First-principles data

single copper adatom on Ta(110) whose surface layer is a quarter W by RPBE (remark: not checked against measurements; the added element's arrangement is assumed) => activation energy for adatom hopping along the easiest direction 0.434 eV
Ru on Cu(100)-supported pseudomorphic bilayer Ni (one adatom) by GGA-PBEsol (remark: not checked against measurements; the added element's arrangement is assumed) => activation energy for adatom hopping along the easiest direction 0.949 eV, energy barrier for the exchange mechanism with a surface atom 0.679 eV
isolated Co adatom on a pseudomorphic W monolayer on Ru(0001) by GGA-PBEsol (remark: not checked against measurements; functionals disagree on its spin; the added element's arrangement is assumed) => activation energy for adatom hopping along the easiest direction 0.267 eV
isolated niobium adatom on a two-layer pseudomorphic niobium film on the (110) surface of tungsten by RPBE (remark: not checked against measurements; functionals disagree on its spin; the added element's arrangement is assumed) => activation energy for adatom hopping along the easiest direction 0.171 eV